Formula & System & Functional & Remark & Result \\
\hline
slab model of the cubic ZrO$_{2}$ (111) surface (Fm-3m, free-standing, 5 cation layers) & +3% biaxial in-plane strain, bare slab, symmetry-preserving & r2SCAN+rVV10 & not checked against measurements; keeps its phase only while its symmetry is held; the k-mesh can miss a band edge & E$_{vac}$ − E$_{CBM}$(bulk) averaged over both faces 3.10 eV \\
freestanding (112)-oriented tetragonal Hf$_{0.5}$Zr$_{0.5}$O$_{2}$ (P42/nmc) thin film with a thickness of 8 cation layers & indexed using lattice parameters 3.6, 3.6 and 5.2 Å, alternating planes of hafnium and zirconium, uptake of 2 H$_{2}$O per 37 Å² cell on each face & one-shot HSE06 on r2SCAN+rVV10 orbitals and geometries & not checked against measurements; it may have no barrier to the lower form; sensitive to the arrangement of H; only metastable; the k-mesh can miss a band edge & electron affinity (E$_{vac}$ − bulk E$_{C}$), higher-E$_{vac}$ face 1.62 eV; bulk-based EA of the surface with the lower E$_{vac}$ 1.16 eV \\
Pmn21-HfO$_{2}$ (polar orthorhombic) as a freestanding (100) slab 8 cation layers thick & 3 adsorbed H$_{2}$O per face per 39 Å² surface unit cell, indices based on a 3.4 × 5.1 × 3.8 Å unit cell & r2SCAN+rVV10 & not checked against measurements; sensitive to the arrangement of H; the k-mesh can miss a band edge & E$_{vac}$ − E$_{CBM}$(bulk) averaged over both faces 1.71 eV \\